{"formula": "vacuum-separated HfO2 (101) slab containing 6 cation planes and constructed from the tetragonal structure (space group P42/nmc)", "case": "indexed on a 3.6 × 3.6 × 5.2 Å cell, with 2 H2O taken up on each face, doped with 2 N for O and 1 O vacancy per 45 Å² cell, dopants in the outermost cation layer at the face with the lower vacuum level before doping", "xc": "LDA on r²SCAN+rVV10 geometries", "remark": "the same calculation in r2SCAN+rVV10 missed its lab check; the doped film is only metastable", "ΔE_seg referenced to the centre of the slab (negative favours segregation) [eV per N]": -0.820}
{"formula": "M-phase (P21/c) Hf0.5Zr0.5O2 (-111) film with 6 layers of metal ions and vacuum on both sides", "case": "Hf and Zr in alternate planes, with 2 H2O taken up on each face, doped with 2 N for O and 1 O vacancy per 44 Å² cell, dopants in the outermost cation layer at the face with the higher vacuum level before doping", "xc": "r²SCAN on r²SCAN+rVV10 geometries", "remark": "the same calculation in r2SCAN+rVV10 missed its lab check", "ΔE_seg referenced to the centre of the slab (negative favours segregation) [eV per N]": -2.035}